α-Sm
functional: r2SCAN+D4
remark: 4f moments left out
spin moment of Sm: 0.21 μB
measured: ordered moment = 0.1 μB (rhombohedral, for Sm)